Simulation summary

With DFT-HSE06, we obtain for Be on Si's site next to Mg on Si's site in 4H-SiC [P63mc] (4H polytype, charge -1, spin 1/2, on the hexagonal site of Si and the hexagonal site of Si, about C1 symmetry, nucleus: Si with 4 C at 1.84 to 1.91 Å, 1.87 Å from the atom with the most spin) (remark: may be spin-contaminated) a Voronoi atomic spin population ρ of 0.004 electrons, a site-projected net spin of s character (PAW sphere) of -0.004 electrons, a N_p↑ − N_p↓ in the atom's PAW sphere of -0.004 electrons and a d contribution to the site's PAW-sphere spin magnetisation of 0.010 electrons.